crystal; symmetry; case; functional; remark; result
tetragonal strontium titanium oxide; -; Ag atom occupying a Ti lattice site, total magnetic moment 2 μB for q = -1 and 1 μB for q = -2; HSE06 hybrid DFT; "depends on the cell's size; may include a distortion of the host itself; such values missed their lab check"; "reorganisation energy λ for q = -1, starting at the q = -2 equilibrium geometry 1.00 eV; S_HR in charge state -1, from the geometry of charge state -2 34; effective phonon energy ħΩ in charge state -1, along the -1/-2 configuration coordinate 22 meV; reorganisation energy λ for q = -2, starting at the q = -1 equilibrium geometry 1.05 eV; S_HR in charge state -2, from the geometry of charge state -1 36; effective phonon energy ħΩ in charge state -2, along the -1/-2 configuration coordinate 22 meV"
α-quartz germanium oxide; -; Y atom occupying a Ge lattice site adjacent to a P atom occupying a Ge lattice site, charge 0, C1 symmetry, local vibrational mode: the 6th highest of 9, in a phonon gap; r2SCAN meta-GGA; -; "mode kinetic energy fraction on O at 1.56 Å from the defect P atom (higher value of 2 such neighbors) 0.35; proportion of the vibrational mode's kinetic energy localised on the phosphorus of the defect 0.24; modal KE fraction (O neighbour, 1.54 Å from defect P) 0.17; fraction of the mode's kinetic energy on a nearby Ge atom 0.08; fractional contribution to the mode's kinetic energy from the smaller contributor of 2 oxygen atoms 1.56 Å from the defect's phosphorus 0.07; modal KE fraction (O neighbour, 1.49 Å from defect P) 0.04"
amorphous In-Ga oxide (In:Ga = 1:2); -; "In atom (bonded to 5 O; to 6 O without the defect; 3.50 Å from the defect) at an O vacancy (charge +2; the missing O was bonded to 1 In and 2 Ga; nearest metals Ga at 2.1 Å, Ga at 2.4 Å, Ga at 2.8 Å, In at 3.2 Å and Ga at 3.4 Å)"; HSE06 on r²SCAN geometries; "such values missed their lab check, which had only other elements; a learned potential made the glass; includes a lasting rearrangement of the glass"; ¹¹⁵In NMR quadrupolar coupling parameter C_Q 143 MHz
amorphous oxide of In and Ga in the atomic ratio 1:1; -; Ga atom (bonded to 5 O at 1.85 to 2.25 Å), quenched, defect-free, sample ID 5; r²SCAN with semicore states; "such values missed their lab check; a learned potential made the glass"; ⁷¹Ga quadrupolar coupling constant C_Q -12.9 MHz
InAlP2 (space group P-4m2) in which Ge replaces 3.12% of the In atoms (3.4×10²⁰ cm⁻³); -; ordered-alloy model without spin-orbit coupling, periodic arrangement of neutral dopant atoms, undoped bulk r2SCAN cell dimensions; r2SCAN meta-GGA; "not checked against measurements; one dopant per cell can't show mixed charge states"; number of itinerant carriers in the host bands per dopant 0.00
monoclinic hafnium dioxide; No. 14; Ni atom occupying a Hf lattice site, orientation-averaged, defect charge -2, spin moment 2 μ_B, concentration 1·10²⁰ cm⁻³, neglecting scattering by free electrons and holes; HSE06 (partly with r²SCAN force constants) + T-matrix and Boltzmann transport; "the same calculation in r2SCAN missed its lab check on dopants that give free carriers; the defect's scattering is probably a little low; leaves out scattering by the defect's spin or reorientation; the host's anharmonic force constants fit less well than usual"; lattice thermal conductivity at 300 K with defect scattering from force-constant changes only 10.2 W/mK
2H-aluminium nitride; -; Zn atom occupying an Al lattice site adjacent to a Ca atom occupying an Al lattice site, charge -1, spin 1/2, about Cs symmetry, nucleus: N with 4 Al at 1.86 to 1.91 Å, 2.79 Å from the atom with the most spin, mean of 2 alike; PBEsol on HSE06 geometries; the sign means little, as η is near 1; ¹⁴N NQCC -0.22 MHz
LaCl3(10-10) surface; -; ligand transfer Cl* + Al(CH3)3 → CH3* + AlCl(CH3)2, which hands CH3 to a top La atom (originally bonded to 8 Cl), A = 1.96 nm² per surface cell; rev-vdW-DF2//r²SCAN+rVV10; "r2SCAN+rVV10 missed its lab check on barriers; a lower path may exist"; "E_a from the adsorbed state 1.41 eV; TS energy relative to separated reactants 0.59 eV; barrier for the reverse step, starting from the adsorbed products 0.07 eV; overall activation energy with desorption included, taken as the largest climb from any state to a later one 1.81 eV"